{"compound": "Zr6RhSn", "space_group": "Pm-3", "method": "LDA", "formation energy [eV/atom]": -0.40}
{"compound": "Ga4As3P", "space_group": "P-43m", "method": "r²SCAN+D3(BJ)", "formation energy [eV/atom]": -0.45}